formula	space group	case	functional	density [g/cm³]	cohesive energy [eV/atom]	states at Fermi level [per eV per atom]
ScHfCo4	F-43m, No. 216	no spin	r2SCAN meta-GGA	9.77	5.04	0.968